Computed values

Calculations on an O vacancy with added F (charge +1; 2.8 Å into the amorphous In3GaZn2O8 from the interface; nearest its centre are F at 0.0 Å, In at 2.1 Å and Ga at 2.2 Å) in a stack of amorphous HfO2 on amorphous In3GaZn2O8 with PBEsol on HSE06 geometries (remark: atoms' shifts narrowly missed their lab check; one small model of the interface) yield an initial-state In 3d binding-energy shift caused by the defect (one atom 2.1 Å from the defect's centre) of 0.53 eV, an initial-state Ga 2p binding-energy shift caused by the defect (one atom 2.2 Å from the defect's centre) of 0.47 eV, an initial-state In 3d binding-energy shift caused by the defect (one atom 2.3 Å from the defect's centre) of 0.33 eV, an initial-state Ga 2p binding-energy shift caused by the defect (one atom 2.4 Å from the defect's centre) of 0.42 eV, an initial-state O 1s binding-energy shift caused by the defect (one atom 2.5 Å from the defect's centre) of 0.60 eV and an initial-state O 1s binding-energy shift caused by the defect (one atom 2.6 Å from the defect's centre) of 0.39 eV.